Simulation summary

Within r²SCAN, solute Be atoms in Mo₃Si [Pm-3n] (Δμ_i ≤ 0 and vacancy E_f ≥ 0 as the only bounds on the rich limits, no limits from other compounds) (remark: not checked against measurements) is found to have an equilibrium activation energy of diffusion as an interstitial, from its most stable site (Mo-rich) of 5.06 eV and an equilibrium activation energy of diffusion as an interstitial, from its most stable site (Si-rich) of 3.74 eV.